Computed values

## a-In–Ga–Zn–O with cation ratio In:Ga:Zn = 1:3:2, O atom (bonded to 2 Ga and 2 Zn; 3.79 Å from the defect) at an O vacancy holding two H (charge +2; as one H on metal and a hydroxyl; the missing O was bonded to 2 In, 1 Ga and 1 Zn; nearest metals Ga at 1.7 Å, In at 2.2 Å, Zn at 2.6 Å, In at 2.7 Å and Ga at 3.7 Å)
r2SCAN results
remark: not checked against measurements; a learned potential made the glass; without the cell's charged background, about 0.2 eV higher per unit of positive charge; with the core hole its sign may differ
initial-state O 1s core-level shift (CLS) from the mean O binding energy in the defect-free film: 0.32 eV
O 1s binding energy shift without final-state effects, relative to the same atom in the absence of the defect: 0.19 eV

## amorphous Ga2O3, O atom (bonded to 3 Ga; to 4 Ga without the defect; 3.39 Å from the defect) at interstitial H (charge +1; as a hydroxyl; nearest metals Ga at 2.4 Å, Ga at 2.4 Å, Ga at 2.7 Å, Ga at 2.7 Å and Ga at 2.7 Å)
r2SCAN results
remark: not checked against measurements; a learned potential made the glass; without the cell's charged background, about 0.2 eV higher per unit of positive charge; with the core hole its sign may differ
initial-state O 1s core-level shift (CLS) from the mean O binding energy in the defect-free film: -0.44 eV
O 1s binding energy shift without final-state effects, relative to the same atom in the absence of the defect: -0.04 eV

## a-In–Ga–Zn–O with cation ratio In:Ga:Zn = 10:1:1, O atom (bonded to 3 In and 1 Zn; 3.92 Å from the defect) at an O vacancy holding one H (charge +1; as H on metal; the missing O was bonded to 4 In; nearest metals In at 2.2 Å, In at 2.2 Å, In at 2.5 Å, In at 3.1 Å and Zn at 3.4 Å)
r2SCAN results
remark: not checked against measurements; a learned potential made the glass; without the cell's charged background, about 0.2 eV higher per unit of positive charge; with the core hole its sign may differ
initial-state O 1s core-level shift (CLS) from the mean O binding energy in the defect-free film: 0.43 eV
O 1s binding energy shift without final-state effects, relative to the same atom in the absence of the defect: 0.08 eV

## amorphous In-Ga mixed oxide with a molar In-to-Ga ratio of 1:2, O atom (bonded to 2 In and 2 Ga; 3.41 Å from the defect) at an O vacancy (charge 0; the missing O was bonded to 1 In and 2 Ga; nearest metals Ga at 1.6 Å, Ga at 1.8 Å, In at 2.2 Å, Ga at 3.2 Å and Ga at 3.5 Å)
r2SCAN results
remark: not checked against measurements; a learned potential made the glass; with the core hole its sign may differ
initial-state O 1s core-level shift (CLS) from the mean O binding energy in the defect-free film: 0.52 eV
O 1s binding energy shift without final-state effects, relative to the same atom in the absence of the defect: 0.16 eV

## low-density a-InGaZnO4 model with ρ = 5.24 g·cm⁻³, O atom (bonded to 2 Ga and 1 Zn; 2.81 Å from the defect) at an O vacancy (charge 0; the missing O was bonded to 1 Ga and 2 Zn; nearest metals Zn at 1.4 Å, Zn at 1.6 Å, Ga at 1.6 Å, Zn at 3.5 Å and Ga at 3.6 Å)
r2SCAN results
remark: not checked against measurements; a learned potential made the glass; with the core hole its sign may differ
initial-state O 1s core-level shift (CLS) from the mean O binding energy in the defect-free film: -0.49 eV
O 1s binding energy shift without final-state effects, relative to the same atom in the absence of the defect: 0.05 eV

## amorphous In-Zn oxide (In:Zn = 2:1), O atom (bonded to 4 In; 3.64 Å from the defect) at an O vacancy holding one H (charge +1; as H on metal; the missing O was bonded to 3 In; nearest metals In at 2.0 Å, In at 2.1 Å, In at 2.8 Å, In at 3.3 Å and In at 3.7 Å)
r2SCAN results
remark: not checked against measurements; a learned potential made the glass; without the cell's charged background, about 0.2 eV higher per unit of positive charge; with the core hole its sign may differ
initial-state O 1s core-level shift (CLS) from the mean O binding energy in the defect-free film: 0.10 eV
O 1s binding energy shift without final-state effects, relative to the same atom in the absence of the defect: -0.03 eV

## a-In–Ga–Zn–O with cation ratio In:Ga:Zn = 1:3:6, O atom (bonded to 2 In and 2 Zn; to 2 In and 1 Zn without the defect; 3.08 Å from the defect) at interstitial H (charge +1; as a hydroxyl; nearest metals Zn at 2.5 Å, In at 2.5 Å, Zn at 2.8 Å, In at 2.8 Å and Zn at 2.8 Å)
r2SCAN results
remark: not checked against measurements; a learned potential made the glass; without the cell's charged background, about 0.2 eV higher per unit of positive charge; with the core hole its sign may differ
initial-state O 1s core-level shift (CLS) from the mean O binding energy in the defect-free film: -0.21 eV
O 1s binding energy shift without final-state effects, relative to the same atom in the absence of the defect: 0.16 eV

## a-In–Ga–Zn–O with cation ratio In:Ga:Zn = 3:1:1, O atom (bonded to 2 In, 1 Ga and 1 Zn; 2.85 Å from the defect) (the higher in shift of 2 such) at an O vacancy holding one H (charge -1; as H on metal; the missing O was bonded to 3 In; nearest metals In at 1.8 Å, In at 1.9 Å, In at 2.1 Å, Ga at 3.5 Å and In at 3.7 Å)
r2SCAN results
remark: not checked against measurements; a learned potential made the glass; it may ionize in a larger cell; metals trap two of the electrons, and in HSE06 such forms are almost never as stable as charge +1; without the cell's charged background, about 0.2 eV higher per unit of positive charge; with the core hole its sign may differ
initial-state O 1s core-level shift (CLS) from the mean O binding energy in the defect-free film: 0.19 eV
O 1s binding energy shift without final-state effects, relative to the same atom in the absence of the defect: -0.05 eV